Computed values

We ran r²SCAN+rVV10 on arsenic at an interstitial site (As_i) in ordered Ga0.5Al0.5Sb (space group No. 115) (ordered phase of the alloy) and found that its QTAIM charge of the As atom with the defect in the +1 charge state is -0.48 e, its QTAIM charge of the As atom with the defect in the 0 charge state is -1.09 e and its QTAIM charge of the As atom with the defect in the -1 charge state is -1.16 e.
We ran r²SCAN+rVV10 on a neutral As atom on C's site in clean diamond(001)-2×1 (1.01 nm² surface cell) (remark: a carrier lies partly on the slab's underside; includes a rearrangement of the surface; the reference's carrier lies at the surface, so it depends on that one's depth) and found that its q(As) from Bader partitioning, first atomic layer is 0.90 e.